Q: What does GGA-PBE give for Cs2NaYBr6 double perovskite?
A: The density is 3.74 g/cc, the E_hull (compound itself excluded from the hull) is -7 meV per atom and the cohesive energy of the solid is 3.36 eV/atom.
Experiment gives Cs2NaYBr6 (Fm-3m) a density of 3.9 g/cm³ (Ce-doped).

Task: estimate the r2SCAN meta-GGA result for CsHSO4 in P21.
Answer: density 3.32 g/cc, E_hull (compound itself excluded from the hull) -19 meV per atom and cohesive energy of the solid 4.15 eV/atom
Measurements on CsHSO4 (P21/c) find a density of 3.35 g/cm³.

Task: estimate the r2SCAN meta-GGA result for Sb6O13 in C2, monoclinic.
Answer: density 5.59 g/cc, E_hull (compound itself excluded from the hull) 37 meV per atom and cohesive energy of the solid 4.18 eV/atom

Q: What does r2SCAN meta-GGA give for Hf5Zr4B2C8 in R-3m, rhombohedral?
A: The density is 9.74 g/cc, the E_hull (compound itself excluded from the hull) is 18 meV per atom, the cohesive energy of the solid is 7.77 eV/atom and the density of states at the Fermi level is 0.17 per eV per atom.

Task: estimate the r2SCAN+U result for Li2NiPtO4 in Imma, orthorhombic.
Answer: density 7.33 g/cc and E_hull (compound itself excluded from the hull) 26 meV per atom

Q: What does GGA-PBE give for NaTaF6 in Fm-3m, cubic?
A: The density is 3.42 g/cc, the E_hull (compound itself excluded from the hull) is -101 meV per atom and the cohesive energy of the solid is 5.27 eV/atom.

Task: estimate the r2SCAN+rVV10 result for Cs2Tl5SbF10 in P1, triclinic.
Answer: density 6.56 g/cc and cohesive energy of the solid 3.65 eV/atom

Task: estimate the r2SCAN meta-GGA result for RuNbO4 in Pc.
Answer: density 6.41 g/cc and cohesive energy of the solid 6.13 eV/atom

Task: estimate the r2SCAN meta-GGA result for FeO(OH) in Pca21, orthorhombic.
Answer: density 4.67 g/cc, E_hull (compound itself excluded from the hull) 110 meV per atom and cohesive energy of the solid 4.51 eV/atom
In experiments on FeO(OH) (phase not stated), the density is 4.37 g/cm³.

Task: estimate the r2SCAN meta-GGA result for Li2CuNiO4 in I-4m2, tetragonal.
Answer: density 5.06 g/cc, E_hull (compound itself excluded from the hull) 62 meV per atom, cohesive energy of the solid 4.26 eV/atom and density of states at the Fermi level 0.06 per eV per atom

Q: What does r2SCAN+rVV10 give for W3Mo2Te6Cl6 in P31m, trigonal?
A: The density is 6.71 g/cc, the E_hull (compound itself excluded from the hull) is 25 meV per atom and the cohesive energy of the solid is 4.17 eV/atom.

Task: estimate the r2SCAN+rVV10 result for TlGa3P4 in P-43m, cubic.
Answer: density 5.16 g/cc and cohesive energy of the solid 3.52 eV/atom

Task: estimate the r2SCAN meta-GGA result for NaGaH3 in P21/c, monoclinic.
Answer: density 2.24 g/cc, E_hull (compound itself excluded from the hull) 8 meV per atom and cohesive energy of the solid 2.36 eV/atom

Q: What does r2SCAN meta-GGA give for Ba9Sr40Zn26 in P2/m, monoclinic?
A: The density is 3.42 g/cc, the E_hull (compound itself excluded from the hull) is 11 meV per atom, the cohesive energy of the solid is 1.84 eV/atom and the density of states at the Fermi level is 0.86 per eV per atom.

Q: What does GGA-PBE give for Nd2O2Te in I4/mmm, tetragonal?
A: The density is 6.89 g/cc and the E_hull (compound itself excluded from the hull) is -149 meV per atom.

Q: What does r2SCAN meta-GGA give for Ag2VO4 in P-1, triclinic?
A: The density is 5.71 g/cc, the E_hull (compound itself excluded from the hull) is 31 meV per atom and the cohesive energy of the solid is 4.47 eV/atom.

Q: What does r2SCAN+U give for CoFe4AlO8 in C2/m, monoclinic?
A: The density is 4.96 g/cc and the E_hull (compound itself excluded from the hull) is 37 meV per atom.

Q: What does r2SCAN meta-GGA give for HfN in P63/mmc, hexagonal?
A: The density is 13.55 g/cc, the cohesive energy of the solid is 7.34 eV/atom and the density of states at the Fermi level is 0.167 per eV per atom.
As measured, HfN (Fm-3m) has a density of 14 g/cm³ (theoretical density). As measured, HfN (NaCl type, Fm-3m) has a cohesive energy of 8.03 eV per atom.

Task: estimate the GGA-PBE result for CdGeO3 ilmenite in R-3.
Answer: density 6.55 g/cc, E_hull (compound itself excluded from the hull) 19 meV per atom and cohesive energy of the solid 4.18 eV/atom
In experiments on CdGeO3 (diopside type, C2/c), the density is 5.7 g/cm³ (direct density measurement).

Q: What does r2SCAN meta-GGA give for LaTcO3 in Pnma?
A: The density is 7.41 g/cc, the E_hull (compound itself excluded from the hull) is 98 meV per atom and the cohesive energy of the solid is 6.32 eV/atom.

Q: What does r2SCAN meta-GGA give for U3ZrN4Te2 in P4/mmm, tetragonal?
A: The density is 9.65 g/cc, the E_hull (compound itself excluded from the hull) is 19 meV per atom, the cohesive energy of the solid is 6.23 eV/atom and the density of states at the Fermi level is 0.27 per eV per atom.

Task: estimate the r2SCAN+U result for LiCoTiBr6 in C2, monoclinic.
Answer: density 4.06 g/cc and E_hull (compound itself excluded from the hull) 1 meV per atom

Q: What does r2SCAN meta-GGA give for Sr3Ni2O5Cl2 in I4/mmm, tetragonal?
A: The density is 4.90 g/cc, the E_hull (compound itself excluded from the hull) is 38 meV per atom, the cohesive energy of the solid is 4.82 eV/atom and the density of states at the Fermi level is 0.16 per eV per atom.

Q: What does GGA-PBE give for KMg2NiH8 in P-3m1, trigonal?
A: The density is 1.89 g/cc, the E_hull (compound itself excluded from the hull) is 71 meV per atom, the cohesive energy of the solid is 2.36 eV/atom and the density of states at the Fermi level is 0.18 per eV per atom.